Calculated properties

With r2SCAN-D4//ωB97X-D3(BJ), we obtain for the gas-phase dissociative electron attachment e⁻ + GePhCl3 → GePhCl2⁻ + Cl (remark: not checked against measurements) a thermochemical threshold at 0 K of 0.98 eV.

With LC-ωPBE-D3(BJ)/SMD//B3LYP-D4, we obtain for the reaction in which H3PO4 cleaves the Ta–N bond of TaO(OH)2-NHTaO(OH)2, a model fragment of an oxidised tantalum nitride surface, in an aqueous medium (plus 3 explicit H2O, etchant conc. 1 M, route beginning with attachment of the incoming group to the metal) (remark: this method missed its lab check; the change with temperature is unreliable; the metal has fewer neighbors than in many solids, so may react far more easily than its film; the metal may hold too few waters; ωB97M-V's barriers on metals are below measured ones; forms with a further bridge, which can be much lower, were left out) a log10 of the pseudo-first-order Eyring rate constant per bond in s⁻¹ at 80 °C and 1 mol/L etchant of 1.9 and a log10 of the pseudo-first-order Eyring rate constant per bond in s⁻¹ at 160 °C and 1 mol/L etchant of 4.0.

With harmonic transition-state theory on r2SCAN+rVV10//rev-vdW-DF2, we obtain for the reaction Mo(N(CH3)2)* + O* → Mo(CH3NCH2)* + OH* on Mo(111) (remark: the same calculation in rev-vdW-DF2 missed its lab check on barriers) a log10 of the site-normalized forward rate constant in s⁻¹ at unit coverages, 200 °C of 2.2, a log10 of the site-normalized forward rate constant in s⁻¹ at unit coverages, 300 °C of 4.1, a log10 of the site-normalized forward rate constant in s⁻¹ at unit coverages, 400 °C of 5.3 and a common logarithm of the rate constant of the back reaction in s⁻¹ per site, at 300 °C and unit coverages of 8.3.

With HSE06-D3(BJ)//r2SCAN+rVV10, we obtain for the etch step (*O)2SiF(OH) + HF(g) → (*O)SiF2(OH) + *OH (HF breaking the Si-O back bond) on OH-terminated a-SiO2, 4.1 OH/nm² (site with one Si atom initially bonded to one F (1.59 Å) and three O (1.59, 1.61, 1.63 Å), 1.45 nm² surface cell) (remark: r2SCAN+rVV10 missed its lab check on barriers; a higher saddle may lie on the way; one patch of a glass that a learned potential made; one site of one small amorphous model; the reference surface relaxed to a lower form; the surface is metastable, as it has a lower form) an E_a from the adsorbed state of 1.19 eV, an energy of the transition state relative to the isolated reactants of 0.53 eV and an energy barrier for the back reaction of 0.81 eV.

Calculations on an O atom (bonded to 3 In and 1 Zn; 3.30 Å from the defect) at an O vacancy (charge +2; the missing O was bonded to 2 In, 1 Ga and 1 Zn; nearest metals Zn at 2.2 Å, Ga at 2.4 Å, In at 2.4 Å, In at 2.6 Å and Zn at 3.5 Å) in non-crystalline In–Ga–Zn oxide with [In]:[Ga]:[Zn] = 2:1:1 with LAK on r2SCAN geometries (remark: such values missed their lab check; a learned potential made the glass) yield a nuclear quadrupole coupling constant C_Q of ¹⁷O of -2.05 MHz.

With harmonic transition-state theory on r2SCAN+rVV10//rev-vdW-DF2, we obtain for the reaction Mo((CH3)3CN)2(N(CH3)2)2* → Mo(CH3C(CH2)(CH3)N)((CH3)3CN)(N(CH3)2)2* + H* on Si-terminated tetragonal MoSi2(112) (remark: the same calculation in rev-vdW-DF2 missed its lab check on barriers) a log10(k_f/s⁻¹) at 200 °C of -6.1, a log10(k_f/s⁻¹) at 300 °C of -2.9, a log10(k_f/s⁻¹) at 400 °C of -0.6, a common logarithm of the rate constant of the back reaction in s⁻¹ per site, at 300 °C and unit coverages of -8.1 and a log10 of the fraction of gas-phase collisions with the surface that lead to reaction at 300 °C of 0.0.

With HSE06, we obtain for a copper atom occupying a hafnium lattice site (CuHf) in ordered Hf0.5Zr0.5O2 [Pc] (polar orthorhombic phase, Hf and Zr in alternate (001) planes, charge -1, spin 1, about C1 symmetry, nucleus: Cu with 5 O at 1.93 to 2.09 Å, part of the defect and with the most spin) (remark: transition-metal guests' couplings missed their lab check; much of the isotropic part may be the PAW potential's error; the orbital term is left out, and may be large) a ⁶³Cu principal hyperfine coupling constant (smallest in magnitude) of -249 MHz, a principal copper-63 hyperfine component of intermediate magnitude of -305 MHz, a ⁶³Cu hyperfine A-tensor eigenvalue with the largest absolute value of -320 MHz and a core spin-polarization contribution to A_iso(⁶³Cu) of -156 MHz.

Calculations on Ru(MeCp)2 adsorbed on Ru(0001) with r2SCAN+rVV10//rev-vdW-DF2 (remark: the same calculation in rev-vdW-DF2 missed its lab check on binding energies) yield an adsorption free energy in the harmonic approximation at 200 °C and 10 Pa of -0.36 eV, an adsorption free energy in the harmonic approximation at 300 °C and 10 Pa of -0.09 eV and an adsorption free energy in the harmonic approximation at 400 °C and 10 Pa of 0.18 eV.

With transition-state theory on r2SCAN+rVV10, we obtain for the reaction O-H* + GaMe3 → O-GaMe2* + CH4 (GaMe3 = trimethylgallium) on amorphous Al2O3 film surface with an areal OH density of 7.2/nm² (cell footprint 1.11 nm², gas pressure set to 10 Pa) (remark: not checked against measurements; one patch of a glass that a learned potential made; the slab has a lower form) an activation energy from the local Arrhenius slope for gaseous product desorption at 250 °C of 0.07 eV, a log10 of the product desorption prefactor in s⁻¹ (250 °C) of 12.5 and a log10 of the rate coefficient for desorption of the gaseous product in s⁻¹ at 250 °C of 11.8.

Calculations on one ruthenium atom adsorbed on the bare (0001) face of β-phase Si3N4 with r2SCAN+rVV10 (remark: this method missed its lab check on barriers; a lower route may have been missed; assumes that the spin changes freely along the path; the surface is metastable, as it has a lower form) yield an activation energy for adatom hopping along the easiest direction of 2.339 eV.

Calculations on the reaction Ni(cyclo[CCHCHCHCH])(CH2CHCH2)* → Ni(CH2CHCH2)* + cyclo[CCHCHCHCH]* on Ni(111) with optB88-vdW//rev-vdW-DF2 (remark: this method puts whole depositions too far uphill) yield a reaction energy E_rxn, non-interacting separate adsorbates of 0.88 eV.

With rev-vdW-DF2, we obtain for CCHCHCHC adsorbate on Al3Ti(110), Al-terminated (remark: this method missed its lab check) a formation energy relative to CH4(g) and H2(g) of 6.20 eV.

Calculations on one added water molecule (whole or as two hydroxyls) in amorphous Ga-Zn oxide (Ga:Zn = 5:1) (at a site beside a void where it rests at charge 0 as two hydroxyls, with O bonded to Ga at 1.97 Å, Ga at 2.08 Å, Ga at 2.11 Å, and O bonded to Ga at 1.86 Å, Ga at 2.15 Å) with HSE06 (relaxed in HSE06) (remark: a learned potential made the glass; not checked against measurements, and a related check on crystals missed; one site in one model) yield a dissociation energy ΔE_diss (intact molecule → two hydroxyls) of -0.17 eV.

With HISS + transition-state theory with a kT/h prefactor, we obtain for a Si dangling bond (backed by two O and one Si) near the interface of SiO2 on Si0.75Ge0.25(110) strained to Si (1.4 Å into the amorphous SiO2 from interface 1, total charge 0, reaction: Si-H + HF → Si-F + H2) (remark: one path at one site in one model; not checked against measurements) a log₁₀ of the forward reaction rate (s⁻¹) including zero-point energy at 125 °C of -6.4 and a log₁₀ of the forward reaction rate (s⁻¹) including zero-point energy at 400 °C of 1.7.

With ωB97M-V//ωB97X-D3(BJ), we obtain for the gas-phase dissociation AlMe2(PH3)⁻ → AlMe2⁻ + PH3 (remark: not checked against measurements) a ΔE_diss(0 K) of 0.06 eV.

With ωB97X-D3(BJ), we obtain for gaseous Ir(EtCp)(CO)2⁺ (doublet, cation of: dicarbonyl(ethylcyclopentadienyl)iridium) a minimum center–ligand bond length r(Ir–C) of 1.929 angstrom, a max. central atom-ligand distance d(Ir-C) of 2.265 angstrom, an angle between two Ir–C bonds of 94 deg and a C-Ir-EtCp angle of 131 degrees.